LDA gives Sn5S3Se7 (P3m1) a formation energy of -0.39 eV atom⁻¹.